compound  symmetry  functional  remark  E<sub>f</sub> [eV per atom]
PdIn<sub>4</sub>Sb  No. 12  HSE  doubtful: it includes the strain energy of another functional's geometry  -0.1